DFT results

Task: estimate the DFT-r2SCAN result for Ni3InN (space group Pm-3m).
Answer: intraband plasma energy at the r2SCAN level 3.03 eV, 300 K resistivity of 8-nm-wide square nanowires calculated with the r²SCAN functional 44.0 μΩ-cm, ρ_ph(77 K) from Ziman's formula with r2SCAN 3.86 μΩ-cm, r2SCAN relative temperature coefficient of the electron-phonon resistivity, d(ln ρ)/dT, at 300 K 0.37 % per K, τ_Drude (300 K, r2SCAN) 21.0 fs and ρ_max/ρ_min over crystal directions in r2SCAN 1

Q: What does DFT-r2SCAN give for CO2Ti6 (space group P-31m, #162)?
A: The intraband plasma energy at the r2SCAN level is 2.92 eV, the 300 K resistivity of 8-nm-wide square nanowires calculated with the r²SCAN functional is 129.6 μΩ-cm, the ρ_ph(77 K) from Ziman's formula with r2SCAN is 13.22 μΩ-cm, the r2SCAN relative temperature coefficient of the electron-phonon resistivity, d(ln ρ)/dT, at 300 K is 0.40 % per K, the τ_Drude (300 K, r2SCAN) is 4.8 fs and the ρ_max/ρ_min over crystal directions is 1.06.

Q: What does DFT-r2SCAN give for L10 HgPd?
A: The intraband plasma energy at the r2SCAN level is 6.70 eV, the 300 K resistivity of 8-nm-wide square nanowires calculated with the r²SCAN functional is 16.3 μΩ-cm, the ρ_ph(77 K) from Ziman's formula with r2SCAN is 0.91 μΩ-cm, the r2SCAN relative temperature coefficient of the electron-phonon resistivity, d(ln ρ)/dT, at 300 K is 0.34 % per K, the τ_Drude (300 K, r2SCAN) is 25.4 fs and the ρ_max/ρ_min over crystal directions is 1.85.

Task: estimate the DFT-r2SCAN result for BBeTa (space group I4_1md, #109).
Answer: intraband plasma energy at the r2SCAN level 2.19 eV, 300 K resistivity of 8-nm-wide square nanowires calculated with the r²SCAN functional 76.5 μΩ-cm, ρ_ph(77 K) from Ziman's formula with r2SCAN 0.99 μΩ-cm, phonon-limited temperature coefficient of resistivity α (300 K) 0.46 % per K, τ_Drude (300 K, r2SCAN) 98.2 fs and ρ_max/ρ_min over crystal directions in r2SCAN 1.12